DFT results

Ni4Co5WMo2 (#25), under 6 GPa pressure
functional: GGA-PBEsol
density of states within about 0.4 eV of the Fermi level: 1.098 states/eV per atom

NiPtCo5Fe7 (#99)
functional: r²SCAN
density of states within about 0.4 eV of the Fermi level: 0.652 states/eV per atom
spin polarisation near the Fermi level: -60.96 %
largest spin moment on one atom: 3.141 μB

NiFeCaSi2 (#22)
functional: OFR2
density of states within about 0.4 eV of the Fermi level: 0.552 states/eV per atom

ordered Hf1.5Ti0.5CS (#164)
functional: r2SCAN+rVV10
density of states within about 0.4 eV of the Fermi level: 0.214 states/eV per atom

Y4Sb3Bi (#69)
functional: rMS-RPBEl
density of states within about 0.4 eV of the Fermi level: 0.135 states/eV per atom

TaNb3S8 (Imm2), at 1.5 GPa
functional: optB88-vdW
density of states within about 0.4 eV of the Fermi level: 0.690 states/eV per atom

IrFeCaGe2 (#22), atomic ordering with I-4m2 symmetry
functional: r²SCAN
density of states within about 0.4 eV of the Fermi level: 0.549 states/eV per atom
spin polarisation near the Fermi level: -12.96 %
largest spin moment on one atom: 2.800 μB

Ru2Co3Si10 (R-3m), at 5 GPa
functional: LAK
density of states within about 0.4 eV of the Fermi level: 0.308 states/eV per atom